DFT results

Crystal	System	Method	Remark	⁷¹Ga quadrupolar coupling constant C_Q [MHz]
amorphous InGaZnO4 (cooled at 3 K/ps)	Ga atom (bonded to 4 O; 3.95 Å from the defect) at an O vacancy holding two H (charge +2; as one H on metal and a hydroxyl; the missing O was bonded to 2 In and 1 Ga; nearest metals Ga at 1.9 Å, In at 2.0 Å, In at 2.3 Å, Ga at 3.3 Å and Zn at 3.6 Å)	HSE06 on r2SCAN geometries	such values missed their lab check; a learned potential made the glass	-14.0